{"formula": "cubic Co6MgY12", "sg": "Im-3, cubic", "xc": "r²SCAN", "mean Bader charge (Y) [e]": 1.16, "mean Bader charge (Mg) [e]": -1.53, "mean Bader charge (Co) [e]": -1.86}
{"formula": "orthorhombic aluminium tungstate", "xc": "r²SCAN", "mean Bader charge (Al) [e]": 2.62, "mean Bader charge (W) [e]": 3.03, "mean Bader charge (O) [e]": -1.19}